## rhombohedral MnInO3 (R3m)
HSE06 hybrid DFT results
calculated direct band gap: 2.64 eV

## rhombohedral Cs2SrSi4 (R3)
HSE06 hybrid DFT results
calculated direct band gap: 2.18 eV
calculated energy gap including spin-orbit interaction: 2.12 eV